DFT results

Task: estimate the r2SCAN+rVV10 shifted to the HSE06 gap result for orthorhombic F6Os.
Answer: refractive index at long wavelengths 2.01, electronic permittivity 4.04, refractive index at 589 nm 0.86, birefringence at long wavelengths 0.263, birefringence at 589 nm 1.375 and onset of direct absorption at 1 per μm 1.66 eV

Task: estimate the r2SCAN+U shifted to the HSE06 gap result for FeMn3O8 (space group #186).
Answer: refractive index at long wavelengths 2.77, electronic permittivity 7.70, refractive index at 589 nm 2.76, birefringence at long wavelengths 0.030, birefringence at 589 nm 0.336 and onset of direct absorption at 1 per μm 1.65 eV

Task: estimate the r2SCAN shifted to the HSE06 gap result for BiEu3O16V4 (space group #21).
Answer: refractive index at long wavelengths 2.03, electronic permittivity 4.11, refractive index at 589 nm 2.09, birefringence at long wavelengths 0.201, birefringence at 589 nm 0.240 and Abbe number 19

Q: What does r2SCAN shifted to the HSE06 gap give for double perovskite Ca2O6OsSc?
A: The refractive index at long wavelengths is 2.22, the electronic permittivity is 4.92, the refractive index at 589 nm is 2.37, the birefringence at long wavelengths is 0.053, the birefringence at 589 nm is 0.110 and the onset of direct absorption at 1 per μm is 2.71 eV.

Task: estimate the r2SCAN+rVV10 shifted to the HSE06 gap result for Ce2LiRb3S6 (space group #12).
Answer: refractive index at long wavelengths 2.25, electronic permittivity 5.07, refractive index at 589 nm 2.50, birefringence at long wavelengths 0.176, birefringence at 589 nm 0.314 and onset of direct absorption at 1 per μm 2.61 eV

Task: estimate the r2SCAN shifted to the HSE06 gap result for Bi2O5Si (space group #36).
Answer: refractive index at long wavelengths 2.11, electronic permittivity 4.45, refractive index at 589 nm 2.16, birefringence at long wavelengths 0.068, birefringence at 589 nm 0.075 and Abbe number 29

Task: estimate the r2SCAN+rVV10 shifted to the HSE06 gap result for Ba2NpS6Tl3 (space group #12).
Answer: refractive index at long wavelengths 2.59, electronic permittivity 6.71, refractive index at 589 nm 2.96, birefringence at long wavelengths 0.171, birefringence at 589 nm 0.395 and onset of direct absorption at 1 per μm 1.55 eV

Task: estimate the r2SCAN+rVV10 shifted to the HSE06 gap result for Cl4GaK (space group #52).
Answer: refractive index at long wavelengths 1.65, electronic permittivity 2.73, refractive index at 589 nm 1.67, birefringence at long wavelengths 0.008, birefringence at 589 nm 0.009 and Abbe number 47

Q: What does r2SCAN+U shifted to the HSE06 gap give for F4InTi (space group #15)?
A: The refractive index at long wavelengths is 1.81, the electronic permittivity is 3.27, the refractive index at 589 nm is 1.87, the birefringence at long wavelengths is 0.107, the birefringence at 589 nm is 0.151 and the Abbe number is 17.

Q: What does r2SCAN+rVV10 shifted to the HSE06 gap give for Br6KNa2Pu (space group #146)?
A: The refractive index at long wavelengths is 1.66, the electronic permittivity is 2.76, the refractive index at 589 nm is 1.68, the birefringence at long wavelengths is 0.004, the birefringence at 589 nm is 0.004 and the Abbe number is 44.

Q: What does r2SCAN+rVV10 shifted to the HSE06 gap give for Cl7Na3Ti (space group #8)?
A: The refractive index at long wavelengths is 1.87, the electronic permittivity is 3.51, the refractive index at 589 nm is 1.99, the birefringence at long wavelengths is 0.079, the birefringence at 589 nm is 0.171 and the onset of direct absorption at 1 per μm is 2.73 eV.

Task: estimate the r2SCAN shifted to the HSE06 gap + SOC result for AgBiS4Sr2 (space group #10).
Answer: refractive index at long wavelengths 2.68, electronic permittivity 7.20, refractive index at 589 nm 3.01, birefringence at long wavelengths 0.192, birefringence at 589 nm 0.324 and onset of direct absorption at 1 per μm 1.64 eV

Task: estimate the r2SCAN shifted to the HSE06 gap result for Ag3O12SrTi4 (space group #204).
Answer: refractive index at long wavelengths 2.72, electronic permittivity 7.42, refractive index at 589 nm 4.38, onset of direct absorption at 1 per μm 2.00 eV, calculated onset above band gap 0.32 eV and onset of direct absorption at 10 per μm 2.05 eV

Q: What does r2SCAN shifted to the HSE06 gap give for MnRhSe4V (space group #1)?
A: The refractive index at long wavelengths is 4.00, the electronic permittivity is 16.0, the refractive index at 589 nm is 3.85, the birefringence at long wavelengths is 0.512, the birefringence at 589 nm is 0.717 and the onset of direct absorption at 1 per μm is 0.98 eV.

Q: What does r2SCAN shifted to the HSE06 gap give for AsNbO5 (space group #85)?
A: The refractive index at long wavelengths is 1.98, the electronic permittivity is 3.91, the refractive index at 589 nm is 2.02, the birefringence at long wavelengths is 0.079, the birefringence at 589 nm is 0.084 and the Abbe number is 33.

Task: estimate the r2SCAN+rVV10 shifted to the HSE06 gap result for Ag2SnTe2 (space group #15).
Answer: refractive index at long wavelengths 4.39, electronic permittivity 19.3, refractive index at 589 nm 4.48, birefringence at long wavelengths 0.898, birefringence at 589 nm 2.514 and onset of direct absorption at 1 per μm 1.02 eV